Computed values

C4H12Cl4FeP [P63mc] | r2SCAN+rVV10 shifted to the HSE06 gap | E_onset (direct absorption, α = 1/μm) 4.02 eV | calculated absorption onset energy minus bandgap 0.14 eV | E_onset (direct absorption, α = 10/μm) 4.33 eV | direct absorption coefficient at 589 nm 0.00 per μm | ideal solar cell efficiency for a 0.5 μm thick absorber with direct absorption only 0.0 %
RbZnI3 [Cmc21] | r2SCAN+rVV10 shifted to the HSE06 gap | E_onset (direct absorption, α = 1/μm) 4.12 eV | calculated absorption onset energy minus bandgap 0.06 eV | E_onset (direct absorption, α = 10/μm) 4.47 eV | direct absorption coefficient at 589 nm 0.00 per μm | ideal solar cell efficiency for a 0.5 μm thick absorber with direct absorption only 0.0 %